Calculated properties

formula & theory & result \\
\hline
Ti adatom on free-standing monolayer TiS$_{3}$ & rev-vdW-DF2 & stable charge state at midgap Fermi level 1 e \\
Cd on W's site in free-standing monolayer 2H-WS2 & r2SCAN+rVV10 & stable charge state at midgap Fermi level 0.00 e \\
substitutional Co on the Mo site next to Te vacancy in freestanding 2H-MoTe$_{2}$ monolayer & r2SCAN+rVV10 & stable charge state at midgap Fermi level 0.00 e \\
single K atom adsorbed on free-standing pentagonal PdSe$_{2}$ monolayer & dielectric-dependent range-separated hybrid r2SCAN & stable charge state at midgap Fermi level 1 e; stable charge state, max. 1 e; lowest thermodynamically stable charge state -1 e \\